## ordered Mg0.5Zn0.5O in P3m1
HSE06 results
remark: doubtful: it includes the strain energy of another functional's geometry
energy difference ΔE with respect to the Pmc21 ordered configuration: 2.012 meV atom⁻¹

## PtNiSi2 in Pmn21, Pm order with 100% unlike pairs
PET-OMat-S (machine-learned potential) results
energy difference ΔE with respect to the Pmc21 ordered configuration: 12.67 meV atom⁻¹

## ordered CdS0.5Se0.5 in P3m1
HSE06 results
remark: doubtful: it includes the strain energy of another functional's geometry
energy difference ΔE with respect to the Pmc21 ordered configuration: 4.106 meV atom⁻¹

## PbSnS2 in Pmn21
rev-vdW-DF2 results
energy difference ΔE with respect to the Pmc21 ordered configuration: 8.776 meV atom⁻¹

## ordered HgS0.5Se0.5 in Pmn21
Stillinger-Weber (force field) results
energy difference ΔE with respect to the Pmc21 ordered configuration: 1.898 meV atom⁻¹